Computed values

With HISS, we obtain for an As dangling bond (backed by two Ga and one In) with O in place of the As near the interface of Al2O3 on In0.5Ga0.5As(110) (0.6 Å into the In0.5Ga0.5As from interface 1, the upper (110) face of In0.5Ga0.5As against Al2O3) (remark: one site in one model; the defect moves or rebonds away from this site; not checked against measurements) a passivation reaction energy (negative if exothermic) exchanging atoms with O2 molecules and grey As (Fermi level at mid-gap of In0.5Ga0.5As) of -1.47 eV.